## CsAlGeO₄ in Pma2, No. 28
DFT-r2SCAN results
mean atomic volume: 17.4 Å³ per atom

## AlSi₂C₂N (3 1 0) in Cmc2₁, No. 36
r²SCAN+rVV10 results
specific surface energy: 2.58 J m⁻²

## Na₂₀CoMo₉O₄₀ in I-4, No. 82
r²SCAN+U results
bulk modulus B0: 60 GPa

## Gd₃AuO₆ in P-1, No. 2
DFT-r2SCAN results
theoretical direct gap Eg^dir: 2.28 eV

## Ni4GeSi in P21/m
DFT-r2SCAN results
shear modulus μ: 60 GPa
Young's modulus: 164 GPa

## kesterite Cu₂ZnSnS₄ (1 0 1)
DFT-r2SCAN results
specific surface energy: 0.51 J m⁻²

## ThNiGe in P4/nmm, No. 129
DFT-r2SCAN results
D_calc: 10.03 g/cm^3
formation energy ΔEcp relative to the most competing phases: 113 meV/atom
crystal binding energy relative to isolated atoms: 5.52 eV atom⁻¹
D(EF): 0.60 per eV per atom

## ZrIr (1 1 1) in Pmma, No. 51
DFT-r2SCAN results
E_vac − EF: 3.96 eV

## Ba₂PdGe in P2₁/m, No. 11
DFT-PBEsol results
mean atomic volume: 30.7 Å³ per atom

## (H₃O)PbFe₅(HSO₄)₆(SO₄)₆ in P1, No. 1
r²SCAN+U+rVV10 results
D_calc: 3.03 g/cm^3
formation energy ΔEcp relative to the most competing phases: 16 meV/atom

## Si₃₃C₃₁ in Pm, No. 6
DFT-r2SCAN results
r2SCAN-calculated ε_inf: 6.92

## Si₃N₄ in C2/m, No. 12
DFT-r2SCAN results
D_calc: 2.77 g/cm^3
formation energy ΔEcp relative to the most competing phases: 92 meV/atom
crystal binding energy relative to isolated atoms: 5.93 eV atom⁻¹
observed: Si3N4 (hexagonal): cohesive energy 5.93 eV per atom (atomization energy from thermochemical data at 298 K); Si3N4 (β, P63/m): density 3.187 g/cm³ (theoretical density from lattice)

## Ca₁₅PdO₁₆ in P4₂/mmc, No. 131
r²SCAN0 results
theoretical E_gap: 4.04 eV

## Mg₁₅Ti₁₆RuO₄₈ in R3, No. 146
DFT-r2SCAN results
magnetic moment per atom: 0.00 μB/atom

## La₅Au₂Bi₃Sb₂ (0 0 1) in I4/mmm, No. 139
DFT-r2SCAN results
remark: on the LaSb side of (001), next to La and Sb
r²SCAN barrier height ΔE‡ for dissociating adsorbed H₂: 1.04 eV
H₂ dissociation barrier starting from the gas-phase molecule at the r2SCAN level: 0.92 eV
ETS(H₂ dissociation, r²SCAN): 0.92 eV

## V₂Mo₂O₁₁ in Cc, No. 9, Cu interstitial defect
DFT-r2SCAN results
remark: may include the filling of a band
Cu binding energy (one added atom): 0.11 eV